Simulation summary

ScCd₃ (#194)
functional: LDA
average DOS within approximately ±0.4 eV of the Fermi level: 0.594 states/eV per atom

Cs₂CrS₂ (#72)
functional: PBEsol
average DOS within approximately ±0.4 eV of the Fermi level: 0.459 states/eV per atom
spin polarisation of the electronic states near the Fermi level: 98.38 %
maximum atom-resolved spin moment: 3.139 Bohr magnetons

Ti2TaWSi4 (Pmm2)
functional: r2SCAN
average DOS within approximately ±0.4 eV of the Fermi level: 0.421 states/eV per atom

HgZn₄As₃ (#123)
functional: PBEsol
average DOS within approximately ±0.4 eV of the Fermi level: 0.277 states/eV per atom

AgCd (#221), neutral Cd_Ag, supercell size: 32 atoms
functional: PBEsol
average DOS within approximately ±0.4 eV of the Fermi level: 0.249 states/eV per atom

Sn₂Si₃C₄Ge (#8), neutral C_Si (next to 4 C), supercell size: 30 atoms
functional: PBE
average DOS within approximately ±0.4 eV of the Fermi level: 0.107 states/eV per atom

Nb₃Ir (#223), neutral V_Ir, supercell size: 32 atoms
functional: r2SCAN
average DOS within approximately ±0.4 eV of the Fermi level: 0.773 states/eV per atom

ScNi2 (Fd-3m)
functional: r2SCAN
average DOS within approximately ±0.4 eV of the Fermi level: 0.756 states/eV per atom